With HSE06, we obtain for Ca$_{2}$BN$_{2}$F(001) (Pnma) (t$_{film}$ = 9.9 Å) a surface energy per unit area of 0.76 J m⁻².

With PBEsol, we obtain for the neutral O self-interstitial (O$_{i}$) in Ti$_{4}$Cu$_{3}$O$_{12}$ (Im$\bar{3}$) (38-atom supercell) a D(E) averaged from about 0.4 eV below to about 0.4 eV above E$_{F}$ of 0.302 states/eV per atom.